{"compound": "FeNbO4", "space_group": "I41md", "method": "r²SCAN+U with spin-orbit coupling", "spin canting angle [degrees]": 0.00, "weak FM moment per magnetic site [Bohr magnetons]": 0.000}
{"compound": "FeSbO3", "space_group": "Pnma", "method": "r²SCAN+U with spin-orbit coupling", "spin canting angle [degrees]": 0.51, "weak FM moment per magnetic site [Bohr magnetons]": 0.043}